Simulation summary

At the r2SCAN level, Na2Ca5I12 (space group P-1) shows a calculated minimum direct energy gap of 4.26 eV. At the r2SCAN level, Li6MgO4 (space group P4_2/nmc) shows a magnetic moment per atom of 0.00 Bohr magnetons per atom. At the a fit to the RPA's screening (on r²SCAN's bands) level, Ba2CdSe3 (space group Pnma) shows a screening wave vector of 1.20 Å⁻¹. At the PBEsol, at 300 K with vibrations level, ScNb4GaSi3 (space group P-1) shows a mean atomic volume at room temperature from the PBEsol functional with lattice vibrations of 16.31 Å3/atom. At the r²SCAN+D3 level, SbAsBr6 (space group P31c) shows a calculated E_gap of 3.07 eV. According to r²SCAN+rVV10, AgInP2Se6 (space group R3) has a magnetic moment per atom of 0.00 Bohr magnetons per atom. At the r²SCAN+rVV10 level, AuBr2Cl (space group C2/m) shows a formation enthalpy of -0.23 eV atom⁻¹. At the r2SCAN level, Bi2O2(BO3) (space group Cmc2_1) shows a width of the energy window where the principal components of Re ε differ in sign of 0.46 eV, a chroma of 6, a CIELAB lightness of 42, an a* (+ red, − green) of -6, a colour coordinate b* of -2 and a lowest plasma energy Ep over electric-field directions of 1.18 eV. At the PBEsol level, Nb2CN (space group P-6m2) shows a formation enthalpy of -0.80 eV atom⁻¹. According to HSE06, Hg2TaOF5 (space group P1) has a calculated minimum direct energy gap of 4.40 eV. According to r²SCAN+rVV10, LiBaBr3 (space group Cmcm) has a lowest optical phonon frequency at Γ of -49 1/cm and a highest zone-centre phonon wavenumber with the longitudinal-optical (LO) correction of 328 1/cm. According to r²SCAN+rVV10, NaGaOSe (space group P6_3/m) has a formation enthalpy of -1.53 eV atom⁻¹.